DFT results

1. nonpolar orthorhombic Pbcn HfO2 co-doped with 12.5% Al on the cation sublattice and 6.25% F on the anion sublattice, stress-free, one quasi-random Hf28Al4O60F4 cell: DFT (PBEsol) (remark: not checked against measurements; a more distorted form of the stress-free polar phase is lower) ΔE vs. Pca2_1 -4.3 meV per formula unit
2. Co-doped m-Hf0.5Zr0.5O2 (P21/c), 9.38 cat% Co, with 4.69% compensating O vacancies, stress-free, one quasi-random Zr15Hf14Co3O61 cell: DFT-LDA (remark: not checked against measurements) ΔE vs. Pca2_1 -38.7 meV per formula unit
3. tetragonal (P42/nmc) ZrO2 with Y on 6.25% of the cation sites, Si on 3.12% of the cation sites and compensating vacancies on 1.56% of the O sites, stress-free, one quasi-random Zr29Y2SiO63 cell: r2SCAN+rVV10 (remark: this method missed its lab check) ΔE vs. Pca2_1 -30.9 meV per formula unit
4. tetragonal (P42/nmc) Hf0.5Zr0.5O2 co-doped with Gd on 3.12% and Sc on 3.12% of the cation sites, with compensating vacancies on 1.56% of the O sites, stress-free, one quasi-random Hf15Zr15GdScO63 cell: r2SCAN meta-GGA (remark: the same calculation in r2SCAN+rVV10 missed its lab check; the tetragonal cell has distorted in this method) ΔE vs. Pca2_1 21.8 meV per formula unit
5. monoclinic ZrO2 (P21/c) alloyed with Ti at 9.38% of the metal sites, stress-free, one quasi-random Zr29Ti3O64 cell: DFT (PBEsol) (remark: not checked against measurements) ΔE vs. Pca2_1 -55.8 meV per formula unit
6. tetragonal (P42/nmc) ZrO2 with Gd on 6.25% of the cation sites and compensating vacancies on 1.56% of the O sites, stress-free, one quasi-random Zr30Gd2O63 cell: HSE06 on r2SCAN+rVV10 geometries (remark: the same calculation in r2SCAN+rVV10 missed its lab check) ΔE vs. Pca2_1 5.7 meV per formula unit
7. tetragonal (P42/nmc) HfO2 with Al on 3.12% of the cation sites, Gd on 3.12% of the cation sites and compensating vacancies on 1.56% of the O sites, stress-free, one quasi-random Hf30AlGdO63 cell: DFT (PBEsol) (remark: the same calculation in r2SCAN+rVV10 missed its lab check; the tetragonal cell is distorted, and is tetragonal only on average) ΔE vs. Pca2_1 18.9 meV per formula unit
8. monoclinic (P21/c) ZrO2 with La on 6.25% and Ce on 3.12% of cation sites and compensating vacancies on 1.56% of O sites, stress-free, one quasi-random Zr29La2CeO63 cell: r2SCAN+rVV10 (remark: not checked against measurements) ΔE vs. Pca2_1 -7.6 meV per formula unit